Am(OH)3 (P63/m): theory against experiment

Formation energy. Calculations give -1.847 eV/atom with r²SCAN. Measurements give -1343.6 kJ/mol, or -1.9894 eV/atom (formation enthalpy, 298.15 K, crystalline, from enthalpy of solution in 6 M HCl, solution calorimetry) and -1366.8 kJ/mol, or -2.0237 eV/atom (formation enthalpy, hexagonal, powder, 298.15 K, recalculated with revised Am metal dissolution enthalpy, solution calorimetry).